First-principles data

Sc2SiGeO7 (space group Cm) | DFT (PBE) | E_f: -2.84 eV/atom
Mn2SbPSe6 (space group R3) | DFT (r2SCAN) (remark: doubtful: it includes the strain energy of another functional's geometry) | E_f: -0.42 eV/atom
Si2AsP, sheet | DFT (r2SCAN) (remark: doubtful: it includes the strain energy of another functional's geometry) | E_f: -0.13 eV/atom
MnFe2 (space group P-3m1) | PET-OMat-S (machine-learned potential) | E_f: 0.06 eV/atom
BiSb3Te6 (space group Cm), isolated sheet, 1L | PET-OMAD-S (machine-learned potential) (remark: doubtful: it includes the strain energy of another functional's geometry) | E_f: -0.01 eV/atom
ordered Al0.25Ga0.75N (space group Cm) | DFT-LDA (remark: doubtful: it includes the strain energy of another functional's geometry) | E_f: -1.19 eV/atom
Sr-In compound Sr3In (space group Fm-3m) | PBE+D3(BJ)+SOC (remark: doubtful: it includes the strain energy of another functional's geometry) | E_f: -0.16 eV/atom
SrPbHfZrO6 (space group R3m) | SevenNet-0 (machine-learned potential) | E_f: -2.92 eV/atom
CsSrBr2Cl (space group Pm) | PET-MAD-S 1.6 (machine-learned potential) | E_f: -2.48 eV/atom
Hf2S3Se (space group Cm) | r²SCAN+D3(BJ) | E_f: -1.81 eV/atom
Ga4Al2Sb2PN3 (space group Pm) | DFT (PBEsol) | E_f: -0.22 eV/atom
nickel indium antimonide (Ni4InSb) (space group P-6m2) | DFT (PBE) | E_f: -0.10 eV/atom